First-principles data

When Ti (titanium) in Im-3m, #229 (2 GPa) is calculated with DFT-PBEsol (remark: doubtful: it includes the strain energy of another functional's geometry), the enthalpy relative to the P6/mmm structure is 117.7 meV/atom.